Crystal	Space group	Case	Method	Result
LiY2PS2	P-3m1	-	r2SCAN+rVV10	energy of formation -2.04 eV per atom
CsCoTe2	P-1, No. 2	-	r2SCAN+rVV10	energy of formation -0.54 eV per atom
SrFeSi	P4/nmm, No. 129	-	DFT-r2SCAN	net moment 0.00 μB per atom
BaSrIrH5	P-4m2, No. 115	-	DD-r2SCANH with spin-orbit coupling	calculated band gap 1.31 eV
tetradymite-type Hf2PTe2	-	-	r2SCAN+rVV10	density 8.64 g/cm³; energy above competing phases -7 meV/atom; cohesive energy 5.56 eV/atom; states at Fermi level 0.29 per eV per atom
ScPt2Al	Fm-3m, No. 225	compare: mixture	RPBE against the same mixture	energy in RPBE above the mixture of its competing phases 62 meV per atom
Nb3Mo3Rh2	R32, No. 155	-	DFT-PBE	volume 16.3 Å³ per atom
Na5BiO5	C2/m	-	DFT-r2SCAN	density 4.44 g/cm³; energy above competing phases -23 meV/atom; cohesive energy 3.50 eV/atom